{"formula": "Ta2V3Ge", "sg": "P63/mmc", "case": "(11-22) surface", "xc": "DFT-r2SCAN", "surface energy per unit area [J/m²]": 2.5}
{"formula": "(010)-oriented CaKCl3 surface", "sg": "Pnma", "xc": "r2SCAN+rVV10", "surface energy per unit area [J/m²]": 0.3}
{"formula": "(101)-oriented Ir2Tb2Si surface", "sg": "C2/c", "xc": "DFT-r2SCAN", "surface energy per unit area [J/m²]": 1.4}
{"formula": "(011)-oriented AlCuTeS surface", "sg": "I212121", "xc": "DFT-r2SCAN", "surface energy per unit area [J/m²]": 0.4}
{"formula": "(0001)-oriented GaSrGe2 surface", "sg": "P-3m1", "xc": "r2SCAN+rVV10", "surface energy per unit area [J/m²]": 0.6}
{"formula": "La4Nd4O7S4", "sg": "Cm", "case": "(010) surface", "xc": "DFT-r2SCAN", "surface energy per unit area [J/m²]": 0.9}
{"formula": "(212)-oriented Sn2AgEr surface", "sg": "P4/mmm", "xc": "r2SCAN+rVV10", "surface energy per unit area [J/m²]": 1.1}
{"formula": "(331)-oriented Tc2VTi surface", "sg": "Fm-3m", "xc": "DFT-r2SCAN", "surface energy per unit area [J/m²]": 3.1}
{"formula": "(0001)-oriented Ga4K2O7 surface", "sg": "P-31m", "xc": "r2SCAN+rVV10", "surface energy per unit area [J/m²]": 1.2}
{"formula": "LiB6C", "sg": "Amm2", "case": "(031) surface", "xc": "r2SCAN+rVV10", "remark": "may be polar", "surface energy per unit area [J/m²]": 3.2}
{"formula": "(001)-oriented Ti7ZrMg16O32 surface", "sg": "C2", "xc": "DFT-r2SCAN", "surface energy per unit area [J/m²]": 1.3}
{"formula": "(33-1)-oriented ZnMg2Te3 surface", "sg": "Cc", "xc": "r2SCAN+rVV10", "surface energy per unit area [J/m²]": 0.5}
{"formula": "(20-21)-oriented Co2SbTe surface", "sg": "P-6m2", "case": "alternate slab termination", "xc": "r2SCAN+rVV10", "surface energy per unit area [J/m²]": 1.1}
{"formula": "(112)-oriented Mn7Zr6 surface", "sg": "C2/m", "xc": "DFT-r2SCAN", "surface energy per unit area [J/m²]": 1.9}
{"formula": "(103)-oriented TaAs surface", "sg": "I41md", "xc": "DFT-r2SCAN", "surface energy per unit area [J/m²]": 1.9}
{"formula": "(110)-oriented TiZrPb2O6 surface", "sg": "P4mm", "xc": "DFT-r2SCAN", "surface energy per unit area [J/m²]": 0.9}
{"formula": "(221)-oriented CdPr2Si2 surface", "sg": "P4/mbm", "xc": "DFT-r2SCAN", "surface energy per unit area [J/m²]": 1.1}
{"formula": "Y5In2O2", "sg": "Imma", "case": "(010) surface", "xc": "r2SCAN+rVV10", "surface energy per unit area [J/m²]": 1.1}
{"formula": "(010)-oriented FeErCsSe3 surface", "sg": "Cmcm", "xc": "DFT-r2SCAN", "surface energy per unit area [J/m²]": 0.3}
{"formula": "(331)-oriented half-Heusler BiCoZr surface", "case": "ISPIN = 1", "xc": "DFT-r2SCAN", "remark": "may be polar", "surface energy per unit area [J/m²]": 1.7}
{"formula": "(231)-oriented InNi4 surface", "sg": "I4/m", "xc": "DFT-r2SCAN", "surface energy per unit area [J/m²]": 1.7}
{"formula": "Ti5Nb2Mo5", "sg": "C2/m", "case": "(201) surface", "xc": "DFT-r2SCAN", "surface energy per unit area [J/m²]": 2.5}
{"formula": "(110)-oriented HoTl9Te6 surface", "sg": "I4/m", "xc": "r2SCAN+rVV10", "surface energy per unit area [J/m²]": 0.3}
{"formula": "Ag3Sb4Te8", "sg": "P2/m", "case": "(100) surface", "xc": "r2SCAN+rVV10", "remark": "perhaps lowered by a distortion", "surface energy per unit area [J/m²]": 0.2}